Computed values

We ran HSE06 on orthorhombic C₃Si₂ [No. 74] and found that its density of states within about 0.2 eV of the Fermi level is 0.081 states/eV per atom.
We ran MACE-MPA-0 (machine-learned potential) on monoclinic Ba₆K₃SbP₂O₃ [No. 12] (remark: without LO-TO splitting) and found that its highest zone-center phonon is 342 cm⁻¹.
When monoclinic CdBr₃ [No. 5] is calculated with HSE06, the calculated band gap is 3.42 eV.
When delafossite InCuO₂ (-1% uniaxial strain along [1-100]) is calculated with PBEsol, the energy relative to the unstrained cell is 0.714 meV/atom and the uniaxial stress, positive in tension is -1.294 GPa.
When rhombohedral RhV₃Hf₂ [No. 166] is calculated with HSE06, the lowest optical phonon at the zone centre (negative if imaginary) is 128.4 cm⁻¹.
When orthorhombic Fe₄TiHf₂Ge₄ [No. 71] is calculated with r²SCAN, the magnetic moment is 0.74 μB per atom.
When tetragonal Al₈Cu₄Zr [No. 139] is calculated with r²SCAN, the volume is 14.4 Å³ per atom.
When orthorhombic Cu₆TiY [No. 25] is calculated with SevenNet-l3i5 (machine-learned potential), the shear modulus (Hill average) is 25.53 GPa, the Young's modulus (Hill average) is 70.63 GPa, the Poisson's ratio (Hill average) is 0.383, the longitudinal speed of sound in a polycrystal is 4.292 km/s, the transverse speed of sound in a polycrystal is 1.868 km/s and the elastic Debye temperature is 256.4 K.